Calculated properties

Formula & Space group & Case & Method & Remark & Result \\
\hline
A15 PtMo$_3$ & - & gold substitutional on platinum ($\mathrm{Au_{Pt}}$), 1 in 8 & SCAN+rVV10 & doubtful: it includes the strain energy of another functional's geometry & substitution energy E$_{sub}$ 1.13 eV \\
lanthanum diselenide (LaSe$_2$) & #14 & tellurium substitutional on selenium ($\mathrm{Te_{Se}}$) (next to 1 Se), 1 in 16 & TM & doubtful: it includes the strain energy of another functional's geometry & substitution energy E$_{sub}$ 0.54 eV \\
ZnNi$_2$Mo & - & slab model of the (110) surface, about 7 Å thick & BEEF-vdW & - & mean density of states in a window of roughly ±0.2 eV centred on E$_F$ 0.716 states/eV per atom \\
Sn$_2$IrRhBa & #129 & - & PBEsol & without LO-TO splitting & highest Γ-point phonon frequency 192 cm⁻¹ \\
Zr3GeN & Cmcm & - & PBEsol & - & mean density of states in a window of roughly ±0.4 eV centred on E$_F$ 0.471 states/eV per atom \\
(100) Al$_3$PAs$_2$ surface & #5 & 11.9 Å film & HISS & doubtful: it includes the strain energy of another functional's geometry & surface formation energy 0.97 J m-2 \\
K4LiAg3Se4 & I-42m & - & PET-MAD-S 1.6 (machine-learned potential) & - & isotropic aggregate V$_S$ 1.829 km/s; Debye temperature (elastic) 205.0 K \\
Sr5Al6 & P-6m2 & - & HSE06 & - & mean density of states in a window of roughly ±0.4 eV centred on E$_F$ 0.489 states/eV per atom \\
Mo$_2$NbSe$_6$ & - & ultrathin sheet & r2SCAN & - & computed widest band gap in the vicinity of the Fermi level 0.876 eV; computed HOMO-LUMO gap 0.236 eV \\
Sn$_7$Ge$_4$Si & #156 & neutral tin vacancy defect ($\mathrm{Vac_{Sn}}$) (site 7 of 7), 36-atom cell & optB88-vdW & - & mean density of states in a window of roughly ±0.4 eV centred on E$_F$ 0.329 states/eV per atom \\
HMgOF & #31 & - & r2SCAN & doubtful & directionally averaged hole effective mass (harmonic mean) 1.700 m₀ \\
(10$\bar{1}$0) NiPdF$_6$ surface & #148 & 7.1 Å film & BEEF-vdW & doubtful: it includes the strain energy of another functional's geometry & surface formation energy 0.90 J m-2 \\
IrCdRbCl$_6$ & #149 & - & MACE-MPA-0+D3(BJ) (machine-learned potential) & - & minimum optical phonon frequency ω$_{min}$ at the Γ point (imaginary modes negative) 35.79 cm⁻¹ \\
(010) WYN$_3$ surface & #40 & 7.2 Å film & HSE06 & - & computed bandgap 2.83 eV \\
K$_4$HClBr$_2$ & #10 & selenium substitutional on chlorine ($\mathrm{Se_{Cl}}$), 1 in 4 & rMS-RPBEl & doubtful: differences from other cells or methods may come from unequal k-meshes, smearings or other settings & maximum spin magnetic moment on a single atom 0.515 Bohr magnetons \\
PbO2 & Pnma & - & LDA (VWN) & - & mean density of states in a window of roughly ±0.4 eV centred on E$_F$ 0.559 states/eV per atom \\
Ga$_3$InSe$_4$Te$_2$ & #8 & - & PBEsol & - & E$_f$ -0.42 eV atom⁻¹ \\
In2AlPAs2 & I-4m2 & neutral As-on-P antisite, 30-atom cell, from the pure elements & HSE06 & doubtful: it includes the strain energy of another functional's geometry & defect formation enthalpy ΔH$_f$ -0.06 eV \\
Sn$_3$Y$_4$La$_2$O$_2$ & #139 & - & r2SCAN & - & cell length a 4.700 Å; unit-cell parameter c 25.70 Å \\
Ge2 Na1 O6 Sc1 (001) & C2/c & t$_{film}$ = 8.0 Å & r2SCAN & - & conduction band minimum below the vacuum level 3.73 eV \\
Ti$_3$HfMg$_2$O$_{10}$ & #8 & vanadium substitutional on titanium (site 3 of 3), 16.7% V & PBEsol & - & net μ$_{spin}$ per cell 1 Bohr magnetons; maximum spin magnetic moment on a single atom 0.722 Bohr magnetons \\
Ba5Mg4In4 & C2/m & - & PBEsol & doubtful: it relaxed to a cell whose proportions differ from the given one's by over 8% & cell volume per atom 33.7 Å³ per atom \\
Sb2Ga2O4SeS & I4mm & - & PBEsol & - & average electron effective mass 0.29 m₀ \\
(100) Al$_3$Ag$_7$ surface & #2 & 7.8 Å film & r2SCAN & doubtful & mean density of states in a window of roughly ±0.2 eV centred on E$_F$ 0.259 states/eV per atom \\